First-principles data

| Crystal | Space group | Case | Method | Remark | Result |
|---|---|---|---|---|---|
| the reaction MoOCl2* → MoOCl* + Cl* on Si-terminated tetragonal MoSi2(112) | - | - | rev-vdW-DF2 | this method missed its lab check | activation barrier from the adsorbed reactant 0.14 eV |
| amorphous Si4O5N2 | - | one triplet O2 molecule, at one cell's lowest site, centred 2.77 Å from the nearest atom of the undisturbed glass, closest contact O to O 2.81 Å | PBE0-D3(BJ) on r2SCAN+rVV10 geometries | not checked against measurements; a learned potential made the glass; the search can miss sites where the gas takes an electron or reacts | solution energy (from the free gas, negative if bound) -0.08 eV |
| free pair of neutral rhodium and hafnium atoms | - | lowest-lying state found, rV(r)/(Z_1Z_2) in atomic units | scalar-relativistic r2SCAN | not checked against measurements; lacks spin-orbit coupling, which matters here | screening function (1.8 Å apart) -0.000120; screening function (2 Å apart) -0.000213 |
| conversion of adsorbed CH2CHCHCH2O and adsorbed oxygen into adsorbed CH2CHCHCHO and adsorbed OH on Rh(211) | - | - | rev-vdW-DF2 | not checked against measurements | reaction energy (each species adsorbed separately) -0.89 eV |
| NHN* on N/Ti-terminated TiN(100) | - | - | rev-vdW-DF2 | this method missed its lab check | formation energy (against NH3(g) and H2(g)) 1.89 eV |
| HCl adsorbed on hydroxylated β-Ga2O3(010), with 5.8 terminal OH and 5.8 bridging OH per nm² | - | coverage 0.73 per nm², intact | rev-vdW-DF2//r2SCAN+rVV10 | not checked against measurements; at best metastable, as a reacted form is lower in r2SCAN+rVV10 | adsorption energy (negative if bound) -0.48 eV |
| a-SiO2 (4.1 OH/nm²) | - | reaction [C2H5O]* + MoOCl4 → Cl* + [C2H5O]MoOCl3 at a full inhibitor layer of ethanol (bound by EtOH + OH* → C2H5O* + H2O; 3.4 per nm²), less one molecule per cell,, 1.45 nm² supercell | rev-vdW-DF2//r2SCAN+rVV10 | not checked against measurements; one patch of a glass that a learned potential made; the slab has a lower form | transition-state energy (relative to the separated reactants) 0.49 eV; activation barrier (from the adsorbed state) 1.34 eV; reaction energy (from the separated reactants to the adsorbed products) -0.44 eV; reaction energy (from the separated reactants to the separated products) 0.05 eV |
| aqueous cleavage of the Si-N bond of Si(NH2)2(OH)-NHSiH3 (a cluster model of silicon nitride) by water (helped by NH4⁺) | - | associative attack at 1 molar etchant, with 3 more water molecules included explicitly | ωB97M-V/C-PCM//B3LYP-D4 | this method missed its lab check | Gibbs energy of the fourth transition state relative to the separated reactants (Si-N breaks, 25 °C) 24.6 kJ/mol; Gibbs energy of the product complex relative to the separated reactants (25 °C) -50.3 kJ/mol |
| SiCl2(NCO)(g) dissociating to SiCl2(g) and NCO(g) | - | - | B2GP-PLYP-D3(BJ)//ωB97X-D3(BJ) | not checked against measurements | bond dissociation energy at 0 K 3.31 eV |
| Σ61 (954)[-111] symmetric tilt grain boundary in fcc Cu | - | - | r2SCAN + Landauer transport | this method missed its lab check; a lower structure may exist | specific resistance 0.133 fΩ m²; mean electron reflection probability 13.1 %; Landauer conductance per area 0.9809 ×10¹⁵ S/m² |
| the reaction OSiO* → SiO* + O* on Si-terminated IrSi(011) (axes b < a < c) | - | - | optB88-vdW//rev-vdW-DF2 | the same calculation in rev-vdW-DF2 missed its lab check | activation barrier from the adsorbed reactant 1.27 eV |
| MoF6 in solid form | - | crystalline molecular solid, Pnma symmetry, primitive-cell Z = 4 | rev-vdW-DF2 | the volume may be wrong, to judge by measurements | mean Mo-F bond length 1.848 Å; shortest intermolecular F-F contact 2.95 Å; shortest intermolecular Mo-F contact 3.64 Å |
| gaseous AlCl(OH)2 | - | name: chlorodihydroxoaluminium | ωB97M-V without VV10//ωB97X-D3(BJ) | - | dipole moment 1.70 D |
| InGaZnO4 | P2/m | Co on Ga's site, with its cations ordered, net spin 4 μB at charge 0 and 3 μB at charge -1 | r2SCAN + one-dimensional multiphonon theory with HSE06 coupling | from an extrapolated curve; other routes probably dominate; such values missed their lab check badly, and real capture can be far faster | direct multiphonon capture cross-section at 300 K (hole capture at charge -1) 1.8e-16 cm² |
| sinoite (disilicon dinitride oxide) | - | Si-site vacancy, total magnetization (μB): 1 for q = -1, 0 for q = -2, metastable minimum for q = -1 | DD-r2SCAN + one-dimensional multiphonon theory with HSE06 coupling | one charge is never the lowest (negative U); from an extrapolated curve; other routes probably dominate; such values missed their lab check badly, and real capture can be far faster | direct multiphonon capture cross-section at 300 K (hole capture at charge -2) 1.8e-20 cm² |
| a shorted capacitor of wurtzite GaN (0001) between Ta-ended TaN(111) electrodes | - | 8 cation planes thick, rock-salt TaN strained to fit the film, single domain | r2SCAN+rVV10 | not checked against measurements; an interface reacted; a band edge is near the Fermi level in r2SCAN+rVV10, so carriers may spill into the film | out-of-plane electric field in the film (negative if it opposes the polarization) -2.4 MV/cm |
| bare W(110) | - | surface W atom (bonded to 10 W, and to F of the adsorbate; 0.1 Å above the adsorbate-free surface's top heavy atom; one of 5 alike) beside reacted ClF3 (split into Cl (on W) and 3 × F (on W)), coverage 0.88 per nm² | r2SCAN ΔSCF on r2SCAN+rVV10 geometries | its lab check passed, but had no case like this; other products may be lower | core-level W 4f7/2 binding energy (from the Fermi level, calibrated to one measured line) 31.37 eV; core-level W 4f7/2 binding-energy shift (relative to the substrate's own line) -0.02 eV; initial-state part of the W 4f7/2 shift (relative to the substrate's own line) 0.19 eV; final-state (screening) part of the W 4f7/2 shift (relative to the substrate's own line) -0.21 eV |
| amorphous InGaZnO_x (In/Ga/Zn molar ratio 2/1/3) | - | Zn atom (bonded to 4 O at 1.88 to 2.07 Å), quenched sample no. 1, free of defects | r2SCAN with semicore states | such values missed their lab check; a learned potential made the glass | quadrupole coupling C_Q of ⁶⁷Zn -24.6 MHz |
| (Ca, Nb)-codoped w-GaN with Ca on 33.3% and Nb on 16.7% of cation sites | - | fully relaxed, single Ga24Ca16Nb8N48 SQS, single domain | GGA-PBEsol | not checked against measurements | elastic constant C11 156 GPa; elastic constant C12 86 GPa; elastic constant C13 70 GPa; elastic constant C33 102 GPa; elastic constant C44 42 GPa |
| Ge(100)-(2×1) with one OH and one H coadsorbed on each dimer in a non-alternating arrangement along the row | - | C atom (in C6H18HfN3; bonded to 3 H and N; one of 6 alike) of the adsorbed product of the step O-H* + Hf(NMe2)4 → O-Hf(NMe2)3* + HNMe2, adsorbate coverage of 0.78 per nm² | HSE06 ΔSCF on r2SCAN+rVV10 geometries | not checked against measurements; the product may have lower forms | core-level C 1s binding-energy shift (relative to C bonded to 3 H and N in gaseous Hf(NMe2)4) -0.72 eV |
| gas-phase dissociation SnH2(iPr)⁺ → SnH(iPr)⁺ + H | - | - | ωB97M-V//ωB97X-D3(BJ) | not checked against measurements | dissociation energy at 0 K 2.73 eV |
| MoBr* + H* → Mo* + HBr* on Mo(110) | - | - | r2SCAN+rVV10//rev-vdW-DF2 | the same calculation in rev-vdW-DF2 missed its lab check; only an estimate, as no saddle converged; the top lies below the separated reactants or products | activation barrier from the separately adsorbed reactants 1.85 eV |
| bare monoclinic HfO2(-111) | - | O atom (bonded to C; 2.9 Å above the adsorbate-free surface's top heavy atom; one of 2 alike) of intact adsorbed Mo(CO)6, coverage 0.76 per nm² | PBEsol ΔSCF on r2SCAN+rVV10 geometries | its lab check passed, but had no case like this | core-level O 1s binding energy (from the vacuum level of the adsorbate-free surface, calibrated to one measured line) 538.21 eV; core-level O 1s binding-energy shift (relative to the substrate's own line) 2.56 eV |
| CH3O adlayer on Si-terminated C54-TiSi2(111) | - | surface cell area 1.36 nm² | RPBE//rev-vdW-DF2 | not checked against measurements; the surface itself rearranges | mean formation energy per adsorbate (2.9 per nm², against CH4(g), H2O(g) and H2(g)) 0.67 eV; mean formation energy per adsorbate (5.9 per nm², against CH4(g), H2O(g) and H2(g)) 0.76 eV; mean formation energy per adsorbate (7.3 per nm², against CH4(g), H2O(g) and H2(g)) 0.90 eV; mean formation energy per adsorbate (8.1 per nm², against CH4(g), H2O(g) and H2(g)) 0.87 eV; mean formation energy per adsorbate (8.8 per nm², against CH4(g), H2O(g) and H2(g)) 0.92 eV |
| amorphous InGaZnO_x (In/Ga/Zn molar ratio 4/1/1) | - | O atom (neighbours Ga at 1.88 Å (which has 5 O), In at 2.03 Å (5 O), In at 2.15 Å (6 O); 2.77 Å from the defect) at interstitial H (charge -1; as H on metal; nearest metals Zn at 1.8 Å, In at 1.8 Å, In at 2.8 Å, Ga at 2.9 Å and In at 3.0 Å) | HSE06 ΔSCF on r2SCAN geometries | not checked against measurements; a learned potential made the glass; usually not the lowest form at this charge; without the cell's charged background, about 0.2 eV higher per unit of positive charge | core-level O 1s binding-energy shift (relative to its element's mean in the defect-free film) -0.05 eV |
| GaAs (F-43m) at a substitutional Zn doping level of 8.1×10²⁰ cm⁻³ (Ga-site dopant fraction x = 3.7%) | - | periodically doped with neutral impurities, r2SCAN cell parameters from before doping, excluding SOC | HSE06 on r2SCAN geometries | not checked against measurements | dopant scattering potential for holes (rms matrix element times cell volume, between states 0.64 Å⁻¹ apart and 0.34 eV from the band edge) 33 eV Å³ |
| gas-phase reaction Ca(dmamp)2 → Ca(dmamp) + dmamp | - | dmamp: 1-dimethylamino-2-methyl-2-propoxo | a collision-limit estimate on r2SCAN-D4//PBE0-D3(BJ) | not checked against measurements | log10 of an upper bound on the high-pressure rate constant in s⁻¹ (200 °C) -25.0; log10 of an upper bound on the high-pressure rate constant in s⁻¹ (300 °C) -17.0; log10 of an upper bound on the high-pressure rate constant in s⁻¹ (400 °C) -11.3 |
| amorphous SiOCN with 11% H (modelled as Si40O40N18C10H14) | - | one HCl molecule, at one cell's bottleneck, in a ring of 10 Si, 3 C, 2 N and 5 O atoms, centred 2.26 Å from the nearest atom of the undisturbed glass, closest contact H to O 1.34 Å | transition-state theory on r2SCAN+rVV10 | not checked against measurements; the glass is a bond-switching model; for the intact gas, which may also react with the glass; uncertain by an order of magnitude or more; a real film may be far more permeable | log10 of the permeability in mol/(m s Pa) (that cell's, dilute gas, 200 °C) -27.9; log10 of the permeability in mol/(m s Pa) (that cell's, dilute gas, 400 °C) -24.2 |
| wurtzite gallium nitride | P63mc | Ti at an interstitial site, charge +1, spin 3/2, about C3v symmetry, nucleus: Ti with 6 N at 2.18 to 2.38 Å and 6 Ga at 2.34 to 2.56 Å, part of the defect and with the most spin | PBEsol on HSE06 geometries | transition-metal guests' couplings missed their lab check; the ground state is unsure; much of the isotropic part may be the PAW potential's error; the orbital term is left out, and may be large | isotropic ⁴⁷Ti hyperfine coupling a 15.6 MHz |
| gaseous VOF | - | name: fluorooxovanadium | PBE0-D3(BJ)//ωB97X-D3(BJ) | not checked against measurements | vertical ionization energy 9.51 eV; adiabatic ionization energy 8.85 eV; vertical electron affinity 1.56 eV; adiabatic electron affinity 1.65 eV; anion vertical detachment energy 1.75 eV |
| Si(110), with one F on each top Si atom | - | etch step (*Si)SiF3 → *SiF + SiF2(g) (SiF2 leaving; once the site has reacted with 2 F2), 1.25 nm² cell | RPBE//r2SCAN+rVV10 | not checked against measurements; may include the relief of strain in an etched pit | reaction energy (to the adsorbed products, before desorption) 0.25 eV |
| gas-phase reaction Ti(NEtMe)(OMe)3 → TiH(OMe)3 + MeN=CHMe | - | - | transition-state theory on ωB97M-V//PBE0-D3(BJ) | not checked against measurements | log10 of the high-pressure rate constant in s⁻¹ (200 °C) -6.8; log10 of the high-pressure rate constant in s⁻¹ (300 °C) -3.4; log10 of the high-pressure rate constant in s⁻¹ (400 °C) -0.9 |